DFT results

tetragonal zirconia, +2% biaxial strain in the (100) plane | HLE17 | calculated E$_{g}$^dir: 4.300 eV; vs experiment: ZrO2 (tetragonal, P42/nmc): smallest direct gap = 5.87 eV (film, nanostructure, 5 nm layers in Al2O3 nanolaminate, Al2O3 absorption subtracted, optical transmission and reflection)
Ti$_{2}$NiSi$_{2}$ (P4/mbm) | PET-OMat-S (machine-learned potential) | frequency of the lowest Γ-point optical mode (negative values denote imaginary frequencies): 122.0 cm^-1
AsO2 (Im-3m) | rev-vdW-DF2 (remark: without LO-TO splitting) | highest optical phonon frequency at Γ: 572 cm^-1
ZrSn (P4/mmm) | HSE06 hybrid DFT (remark: doubtful: it includes the strain energy of another functional's geometry) | ΔH$_{f}$: -0.46 eV per atom
Na2CaGeCl6 (R3), at 1 GPa | DFT (PBEsol) (remark: without LO-TO splitting) | highest optical phonon frequency at Γ: 248 cm^-1
SbGa$_{3}$NAs$_{3}$ (Pm) | WC | electronic DOS in a window of about ±0.2 eV centered on the Fermi energy: 0.155 states/eV per atom
CsNbO$_{3}$ (cesium niobate) (P4mm) | r2SCAN meta-GGA | frequency of the lowest Γ-point optical mode (negative values denote imaginary frequencies): 88.85 cm^-1
Cs$_{5}$AuO$_{2}$Te (P4/mmm) | GAM | frequency of the lowest Γ-point optical mode (negative values denote imaginary frequencies): 23.79 cm^-1